DFT results

AuCuSn2 in P3m1 (-1% uniaxial strain along [0001]) was studied in PET-OMat-S (machine-learned potential), where its elastic strain energy equals 0.669 meV atom⁻¹ and its uniaxial tensile stress (negative in compression) equals -1.013 GPa.
Within DFT-r2SCAN, ordered W0.5Mo0.5O3 in Amm2 (+2% biaxial strain parallel to (001)) is found to have an elastic strain energy of 9.962 meV atom⁻¹ and an average in-plane stress (tensile positive) of 5.655 GPa.
Within DFT-r2SCAN, GST (Ge2Sb2Te5) in Cm (+2.4% biaxial strain parallel to (100)) (remark: doubtful) is found to have an elastic strain energy of 7.933 meV atom⁻¹.
BiCu3S3 in R-3 (+0.8% biaxial strain parallel to (0001)) was studied in PET-OMAD-S+D3(BJ) (machine-learned potential), where its elastic strain energy equals 0.885 meV atom⁻¹ and its average in-plane stress (tensile positive) equals 1.027 GPa.
GeSi3C3Sn in Pm (-2.4% biaxial strain in the (010) plane, other dimensions held) was studied in PET-OMat-S (machine-learned potential), where its elastic strain energy equals 18.15 meV atom⁻¹ and its average in-plane stress (tensile positive) equals -9.072 GPa.
ordered MnS0.5Se0.5 in C222 ([001]–[100] shear strain: +1.12%) was studied in DFT-PBE, where its elastic strain energy equals 0.160 meV atom⁻¹ and its shear component of the stress tensor equals 0.217 GPa.
L12 TaCo3 in Pm-3m (+3% biaxial strain parallel to (111)) was studied in EAM (force field), where its elastic strain energy equals 25.72 meV atom⁻¹ and its average in-plane stress (tensile positive) equals 10.52 GPa.
ordered AlAs0.5Sb0.5 in P-4m2 (-1% biaxial strain parallel to (001)) was studied in DFT-r2SCAN, where its elastic strain energy equals 1.699 meV atom⁻¹ and its average in-plane stress (tensile positive) equals -1.052 GPa.
Al2NP in R3m (-0.75% biaxial strain in the (0001) plane) was studied in optB86b-vdW, where its elastic strain energy equals 1.246 meV atom⁻¹ and its average in-plane stress (tensile positive) equals -1.697 GPa.
4H-silicon carbide (-0.8% biaxial strain parallel to (0001)) was studied in PET-OMat-S+D3(BJ) (machine-learned potential), where its elastic strain energy equals 2.536 meV atom⁻¹ and its average in-plane stress (tensile positive) equals -5.018 GPa.
Within DFT-r2SCAN, HgMg3S2Se2 in P3m1 (-3% biaxial strain in the (11-20) plane, other dimensions held) is found to have an elastic strain energy of 18.43 meV atom⁻¹ and an average in-plane stress (tensile positive) of -4.064 GPa.
Within DFT-PBE, B1 lead telluride (-1% biaxial strain parallel to (001)) is found to have an elastic strain energy of 2.576 meV atom⁻¹ and an average in-plane stress (tensile positive) of -1.164 GPa.
Within SevenNet-0 (machine-learned potential), VMnNi6 in Pmm2 ([010]–[100] shear strain: +3%) is found to have an elastic strain energy of 1.903 meV atom⁻¹ and a shear component of the stress tensor of 1.819 GPa.
Within optB86b-vdW, cristobalite-type BAsO4 in I-4 (+3% biaxial strain in the (001) plane) is found to have an elastic strain energy of 3.348 meV atom⁻¹ and an average in-plane stress (tensile positive) of 1.857 GPa.
Within rVV10, Pt3S4Se2 in P-3m1 (+1.5% biaxial strain parallel to (0001)) is found to have an elastic strain energy of 4.888 meV atom⁻¹ and an average in-plane stress (tensile positive) of 2.609 GPa.
spinel nickel cobalt sulfide (-2.4% biaxial strain parallel to (110)) was studied in DFT-PBEsol (remark: doubtful), where its elastic strain energy equals 13.45 meV atom⁻¹.